| Formula | Case | Method | Remark | Shortest N-Mo bond length between adsorbate and surface [angstrom] | Shortest Ti-O bond length between adsorbate and surface [angstrom] | Largest Δr(Ti–N) upon adsorption [angstrom] | Largest Δr(C–N) upon adsorption [angstrom] |
|---|---|---|---|---|---|---|---|
| Ti(NMe2)4 adsorbed on Mo(110), with half a layer of O in threefold hollows (2×1) | non-dissociative adsorption, θ = 0.89 nm⁻² | r2SCAN+rVV10 | at best metastable, as a reacted form is lower in r2SCAN+rVV10 | 2.35 | 2.07 | 0.335 | 0.031 |